{"formula": "amorphous HfO2 with 6.7 OH/nm²", "case": "reaction SiMe2(nOct)(NMe2) → SiMe2(nOct)* + NMe2* (SiMe2(nOct)(NMe2) = (dimethylamino)dimethyl(octyl)silane), simulation cell cross-section 2.39 nm²", "xc": "r2SCAN+rVV10", "remark": "not checked against measurements; one patch of a glass that a learned potential made; other bonds change too", "reaction energy (from the separated reactants to the adsorbed products) [eV]": -1.06}
{"formula": "clean TiN (100) facet", "case": "reaction [C5H7O2]* + Mo(CO)6 → [C5H7O2]Mo(CO)5* + CO at a full inhibitor layer of acetylacetone (enol) (bound by Hacac → C5H7O2* + ½ H2; 3.4 per nm²), simulation cell cross-section 1.78 nm²", "xc": "optB88-vdW//r2SCAN+rVV10", "remark": "not checked against measurements; from a constrained structure, not a true saddle; its electronic state is in doubt", "activation barrier (from the adsorbed state) [eV]": 4.21}
{"formula": "clean W(110)", "case": "tris(dimethylamino)silane adsorbed on a full inhibitor layer of butanethiol (bound by BuSH → C4H9S* + ½ H2; 6.1 per nm²), less one molecule per cell,, simulation cell cross-section 1.48 nm²", "xc": "transition-state theory on optB88-vdW//r2SCAN+rVV10", "remark": "not checked against measurements; the reference layer relaxed to a lower form; with estimated vibrations", "log10 of the rate constant of molecular desorption in s⁻¹ (150 °C)": 10.6, "log10 of the rate constant of molecular desorption in s⁻¹ (250 °C)": 12.1, "log10 of the rate constant of molecular desorption in s⁻¹ (350 °C)": 13.1}
{"formula": "model SiOCH: methylated a-SiO2, 2.8 Si-CH3 nm⁻², 1.4 OH nm⁻²", "case": "reaction CCTBA → Co2(CO)5(C6H10)* + CO (CCTBA = dicobalt hexacarbonyl tert-butylacetylene) at a full inhibitor layer of (dimethylamino)trimethylsilane (bound by SiMe3(NMe2) + H* → SiC3H9* + C2H7N; 0.7 per nm²), cell footprint 1.45 nm², gas pressure set to 10 Pa", "xc": "transition-state theory on r2SCAN+rVV10", "remark": "not checked against measurements; one patch of a glass that a learned potential made; the slab may have a lower form; with estimated vibrations", "log10 of the net rate per site in s⁻¹, ignoring competing reactions (150 °C)": -23.6, "log10 of the net rate per site in s⁻¹, ignoring competing reactions (250 °C)": -19.8, "log10 of the net rate per site in s⁻¹, ignoring competing reactions (350 °C)": -17.2}
{"formula": "clean Cu(111)", "case": "reaction [C4H7O2]* + HfCl4 → Cl* + [C4H7O2]HfCl3* at a full inhibitor layer of butanoic acid (bound by nPrCOOH → C4H7O2* + ½ H2; 6.1 per nm²), simulation cell cross-section 1.48 nm²", "xc": "r2SCAN+rVV10", "reacting Hf-O distance at the transition state [Å]": 2.07, "reacting Hf-Cl distance at the transition state [Å]": 3.00, "reacting Cl-Cu distance at the transition state [Å]": 2.33}
{"formula": "clean Ru(0001)", "case": "reaction CCTBA → C12H9Co2O6* + H* (by C-H scission; CCTBA = dicobalt hexacarbonyl tert-butylacetylene) at a full inhibitor layer of butanethiol (bound by BuSH → C4H9S* + ½ H2; 5.7 per nm²), cell footprint 1.57 nm², gas pressure set to 10 Pa", "xc": "transition-state theory on rev-vdW-DF2//r2SCAN+rVV10", "remark": "not checked against measurements; a surface atom is drawn up, over an unknown barrier; from a constrained structure, not a true saddle; the final products' energy is unknown; with estimated vibrations", "log10 of the net rate per site in s⁻¹, ignoring competing reactions (150 °C)": -75.6, "log10 of the net rate per site in s⁻¹, ignoring competing reactions (250 °C)": -62.3, "log10 of the net rate per site in s⁻¹, ignoring competing reactions (350 °C)": -53.2}
{"formula": "clean NiAl (110) facet", "case": "reaction Ru(tmm)(CO)3 → C7H5O3Ru* + H* (by C-H scission; Ru(tmm)(CO)3 = tricarbonyl(trimethylenemethane)ruthenium), cell footprint 0.92 nm², gas pressure set to 10 Pa", "xc": "transition-state theory on optB88-vdW//r2SCAN+rVV10", "remark": "r2SCAN+rVV10 missed its lab check on sticking probabilities; a higher saddle may lie on the way; with estimated vibrations", "log10 of the reverse rate constant in s⁻¹ (250 °C)": 7.5, "log10 of the reaction probability per collision (250 °C)": -3.0}
{"formula": "bare amorphous Al2O3", "case": "tricarbonyl(trimethylenemethane)ruthenium adsorbed on a full inhibitor layer of (dimethylamino)trimethylsilane (bound by SiMe3(NMe2) → SiC4H12N* + CH3*; 0.9 per nm²), 1.11 nm² cell", "xc": "HSE06-D3(BJ)//r2SCAN+rVV10", "remark": "not checked against measurements; one patch of a glass that a learned potential made", "molecular adsorption energy (negative if bound) [eV]": -1.01}